DFT results

HSE06 hybrid DFT predicts that HfSn₂O₆ [No. 162] has a calculated VBM–CBM gap of 4.9 eV.
HSE06 hybrid DFT gives MgLa₂ZrO₆ [No. 148] (at the lattice parameters of MgLa₂TiO₆) a calculated VBM–CBM gap of 6.3 eV.
HISS gives Ga2Al2Te3SSe2 [P1] a calculated VBM–CBM gap of 1.8 eV.
HSE06 hybrid DFT gives YSc₂In₃S₆ [No. 12] a calculated VBM–CBM gap of 1.1 eV.
r2SCAN meta-GGA predicts that YInN2 [I41/amd] (on the lattice of ScInN2) has a calculated VBM–CBM gap of 2.2 eV.
HSE06 hybrid DFT gives BaCd3Te4 [Cmmm] a calculated VBM–CBM gap of 0.0 eV.
RS-DDH predicts that 2H-molybdenum ditelluride [No. 194] (+1% [112̄0] uniaxial strain) has a calculated VBM–CBM gap of 1.0 eV. Measurements on unstrained MoTe2 (P63/mmc) find a band gap of 1.0 eV (indirect, bulk).
vdW-DF-cx gives V₂In [No. 139] a calculated VBM–CBM gap of 0.0 eV.